Calculated properties

At the r2SCAN level, V4GaC2S in P-6m2 shows a Ga-site V_zz of -13.1 ×10²¹ V/m², an EFG asymmetry parameter η at the Ga site of 0.00, an absolute value of the nuclear quadrupole coupling constant of gallium of 54.2 MHz, a highest pure quadrupole resonance frequency of gallium of 27.1 MHz, a C-site V_zz of 0.35 ×10²¹ V/m² and an EFG asymmetry parameter η at the C site of 0.00.

At the r2SCAN level, monoclinic CSc2Si2W2 in C2/m shows a DOS(E_F) of 0.22 per eV per atom.

At the r2SCAN+rVV10 level, triclinic C14H15IO4S in P-1 shows a calculated band-gap energy of 3.6 eV.

At the r2SCAN+rVV10 level, triclinic C15H11NO4 in P-1 shows a ⟨V_Bader⟩(C) of 9.6 Å3, a ⟨V_Bader⟩(H) of 5.7 Å3, a ⟨V_Bader⟩(O) of 16.2 Å3 and a ⟨V_Bader⟩(N) of 10.7 Å3.